[PBEsol] Nb2CS2 in R-3m, No. 166, DFT-r2SCAN optimised crystal structure (remark: without dispersion, so weakly bound layers or chains may lie too far apart): Sharvin conductance per unit area through the (0001) plane = 0.136 ×10¹⁵ S/m², Sharvin conductance per unit area through the (10-10) plane = 0.463 ×10¹⁵ S/m², Sharvin conductance per unit area through the (11-20) plane = 0.470 ×10¹⁵ S/m², Sharvin conductance per unit area through the (10-11) plane = 0.462 ×10¹⁵ S/m²
[r2SCAN] amorphous In-Ga-Zn oxide (In:Ga:Zn = 10:1:1), O atom (bonded to 2 In and 1 Ga; to 3 In and 1 Ga without the defect; 2.27 Å from the defect) at an O vacancy (charge +2; the missing O was bonded to 2 In and 1 Ga; nearest metals In at 2.0 Å, In at 2.2 Å, Ga at 2.3 Å, In at 3.6 Å and Zn at 3.8 Å) (remark: such values missed their lab check; a learned potential made the glass; includes a lasting rearrangement of the glass): ¹⁷O QCC (C_Q) = 5.84 MHz, quadrupolar asymmetry parameter η_Q = 0.29